Simulation summary

Q: What does PBEsol give for substitutional As on the Sn site (AsSn) in BaIn₂Ir₄Sn₄ (space group I-42m) (1 out of 12)?
A: The substitution energy is 0.03 eV.

Task: estimate the r²SCAN result for NaLi₃H₁₂Si₈O₂₄ (space group P1).
Answer: static k value 5.4